Compound & Space group & Theory & Result & observed \\
\hline
Br7Ce3Cl & P3m1 & r2SCAN+rVV10 & magnetization 0.11 T; P(E_F) 100 % & - \\
ScCo6Zn6 & Immm & DFT-r2SCAN & magnetization 0.59 T; P(E_F) 24 % & - \\
Ti4Mn3Ru & P4/mmm & DFT-r2SCAN & magnetization 0.27 T; P(E_F) -68 % & - \\
Ba2MnO6Rh & Fm-3m & r2SCAN+U & magnetization 0.53 T; P(E_F) -52 % & - \\
CoMn2O6 & Cmce & r2SCAN+U+rVV10 & magnetization 0.87 T & - \\
Co3N3Nb2V4 & C2/c & DFT-r2SCAN & magnetization 0.46 T; P(E_F) 7 % & - \\
Ti2MoSb & P4/mmm & DFT-r2SCAN & magnetization 0.050 T; P(E_F) -19 % & - \\
Fe11SiY & C2/m & DFT-r2SCAN & magnetization 1.88 T; P(E_F) -47 % & - \\
Fe3Ir & P4/mmm & DFT-r2SCAN & magnetization 2.18 T; P(E_F) -12 % & - \\
Fe3Ru & P4/mmm & DFT-r2SCAN & magnetization 2.08 T; P(E_F) 40 % & - \\
Br6CuPuRb & C2/c & r2SCAN+U+rVV10 & magnetization 0.15 T; P(E_F) 100 % & - \\
Cs3Pu3SbS8 & R-3m & r2SCAN+rVV10 & magnetization 0.35 T; P(E_F) 100 % & - \\
CoCs2F6Sr & Fm-3m & r2SCAN+U & magnetization 0.20 T & - \\
Co3MnTi4 & P4/mmm & DFT-r2SCAN & magnetization 0.23 T; P(E_F) 52 % & - \\
Rb3Bi2ZrTe6 & C2/m & r2SCAN+rVV10 & magnetization 0.026 T & - \\
CoNi3 & Cmmm & DFT-r2SCAN & magnetization 1.12 T; P(E_F) -72 % & CoNi3 (Fm-3m): saturation moment per atom 0.9 μB (extrapolated to 0 K and infinite field, magnetic induction) \\
O12Pu3Rb5 & P-62m & DFT-r2SCAN & magnetization 0.15 T; P(E_F) 100 % & - \\
AlIn3Y5 & P6_3/mcm & DFT-r2SCAN & magnetization 0.039 T; P(E_F) 22 % & - \\
GaO3Pu & Pnma & r2SCAN+U & magnetization 1.01 T & - \\
Ag3Cl6I2Th & C2/m & r2SCAN+rVV10 & magnetization 0.017 T; P(E_F) -20 % & - \\
CrFeMnSb & F-43m & DFT-r2SCAN & magnetization 0.40 T; P(E_F) 96 % & - \\
MnPd4Pt4 & I4/mmm & DFT-r2SCAN & magnetization 0.56 T; P(E_F) 9 % & - \\
Ba4EuO12Pt3 & C2/m & DFT-r2SCAN & magnetization 0.19 T; P(E_F) 95 % & - \\
LaCeO2I2 & P4mm & r2SCAN+rVV10 & magnetization 0.075 T & - \\